DFT results

With rev-vdW-DF2, we obtain for the surface reaction CH<sub>3</sub>OH_ads → CH<sub>2</sub>OH_ads + H_ads on Ir(211) with 9.1 × 10¹⁴ cm⁻² of preadsorbed CO (simulation cell of 1.09 nm² in the surface plane) (remark: this method missed its lab check on clean surfaces' barriers) a transition-state energy relative to the adsorbed reactant of 0.93 eV, a transition-state level on the energy profile, with the gas-phase reactant as zero of 0.30 eV and a difference in gas-referenced transition-state energy between the covered and clean surfaces (covered − clean) of 0.76 eV.